Q: What does r2SCAN on HSE06 geometries give for Y_Hf–Al_Hf in ordered Hf0.5Zr0.5O2 (space group Pc, no. 7) (polar orthorhombic phase, Hf and Zr in alternate (001) planes, charge -1, spin 1/2, about C1 symmetry, nucleus: Hf with 7 O at 2.06 to 2.22 Å, 3.63 Å from the atom with the most spin) (remark: this charge is never the stable one; the isotropic part lacks core polarization)?
A: The A_iso(¹⁷⁷Hf) is -9.95 MHz and the dipolar ¹⁷⁷Hf hyperfine coupling constant T (A∥ = a_iso + 2T) is 0.25 MHz.